DFT results

r2SCAN gives Rb2Pt(H2O2)(CN)4 in C2/c an O 2p orbital occupancy per atom of 4.5, a DOS-weighted average of E − E_VBM over occupied O 2p states of -4.83 eV, a N 2p orbital occupancy per atom of 3.7, a DOS-weighted average of E − E_VBM over occupied N 2p states of -3.72 eV, a H 1s orbital occupancy per atom of 0.3 and a DOS-weighted average of E − E_VBM over occupied H 1s states of -7.76 eV. r2SCAN predicts that Mg2CuAuAs2 in Pm has a DOS at the Fermi level (SOC included) of 0.03 per eV per atom. r2SCAN predicts that Hf3Zr2Pt3 in P6_3/mcm has a reflectance at 450 nm of 52 %, a reflectance at 550 nm of 50 %, a reflectance at 633 nm of 53 % and a reflectance at 650 nm of 53 %. r²SCAN+rVV10 predicts that CeAgBr6 in P-1 has a maximum spin moment within an atomic sphere of 0.19 μB. r²SCAN+rVV10 predicts that LiAgGa2Te4 in I-4 has an energy above the convex hull of 0.0 meV/atom, a cohesive energy of the solid of 3.12 eV per atom, a theoretical density of 5.34 g/cm³ and a formation energy per atom including spin-orbit coupling of -0.502 eV per atom. r2SCAN gives Cs2Mg3H8 in C2/m an electron m* at 12° relative to [10−1] of 0.44 m_0, an effective mass of electrons at an angle of 30° to the normal of the ab plane of 0.57 m_0 and an effective mass of electrons along the crystallographic b axis of 0.61 m_0. r²SCAN shifted to the HSE06 gap predicts that CuGe2P3 in Cc has a refractive index along the c axis at 589 nm of 4.53, a refractive index n at 589 nm for polarisation normal to (100) of 4.50 and a refractive index for 589 nm light polarised parallel to the b-axis of 5.07. r2SCAN predicts that LaTiB4 in P6/mmm has a colour parameter L* of 78, a color coordinate a* of -3, a CIE b* of 1 and a C* of 3. r²SCAN+rVV10 predicts that Sr2MnTe3 in Pnma has a formation enthalpy of -1.5 eV per atom. r2SCAN gives La2MgIr2 in P4/mbm a Drude plasma energy ħΩ_p of 2.10 eV, a root-mean-square Fermi velocity of 5.20 ×10⁵ m/s, a product of resistivity and mean free path of 60.6 ×10⁻¹⁶ Ω m², a lowest plasma frequency ωp of 1.43 eV, a largest principal plasma frequency of 2.37 eV and a ρ × λ (best axis) of 49.7 ×10⁻¹⁶ Ω m². r2SCAN predicts that Hf2ON2 in P1 has a theoretical lowest direct bandgap of 2.43 eV and a theoretical E_gap with SO coupling of 2.33 eV. r²SCAN+rVV10 predicts that C12H12Cl2N4O4Pd in Cc has a Bader volume averaged over Pd sites of 22.0 Å³, a Bader volume averaged over C sites of 10.3 Å³, a Bader volume averaged over O sites of 16.1 Å³, a Bader volume averaged over N sites of 9.5 Å³, a Bader volume averaged over H sites of 5.0 Å³ and a Bader volume averaged over Cl sites of 32.0 Å³. r2SCAN predicts that Ca2Ag2Zn3 in C2/m has an ε″ (interband, 0.5 eV) of 104, an ε″ (interband, 0.75 eV) of 62, an ε″ (interband, 1 eV) of 40, an ε″ (interband, 1.25 eV) of 21, an ε″ (interband, 1.5 eV) of 16 and an ε″ (interband, 2 eV) of 11. r2SCAN gives Zr4InAlN2 in P-6m2 a reflectance at 450 nm of 56 %, a reflectance at 550 nm of 54 %, a reflectance at 633 nm of 50 % and a reflectance at 650 nm of 50 %. r2SCAN predicts that Zr2ON2 in C2/m has a Zr 4d orbital occupancy per atom of 1.9, a DOS-weighted average of E − E_VBM over occupied Zr 4d states of -3.02 eV, an O 2p orbital occupancy per atom of 4.9, a DOS-weighted average of E − E_VBM over occupied O 2p states of -3.48 eV, a N 2p orbital occupancy per atom of 4.2 and a DOS-weighted average of E − E_VBM over occupied N 2p states of -2.00 eV. r2SCAN gives Y6Fe2Bi in Immm a net spin moment of 0.2 μB/atom.